Computed values

A complex of a substitutional hafnium impurity at the aluminum site and a substitutional strontium impurity at the lanthanum site in rhombohedral perovskite LaAlO3 was studied in HSE06 (remark: shallow levels aren't counted), where its highest stable charge equals 2 e and its lowest stable charge equals 0 e.
A complex of a substitutional barium impurity at the hafnium site and a substitutional carbon impurity at the oxygen site in monoclinic HfO2 [P21/c] was studied in HSE06 (remark: the host may rearrange around Ba_Hf–C_O(+6); Ba_Hf–C_O(+6) may not be converged; shallow levels aren't counted), where its highest stable charge equals 6 e.